DFT results

Crystal, Case, Functional, Remark, Energy of the transition state relative to the gas-phase reactant [eV]
HCOOH(ads) → CHOH(ads) + O(ads) on Mo(110) at an I precoverage of 5.3 nm⁻², 1.12 nm² cell, rev-vdW-DF2, this method missed its lab check on clean surfaces' barriers; any barrier to entering the layer is left out, -0.68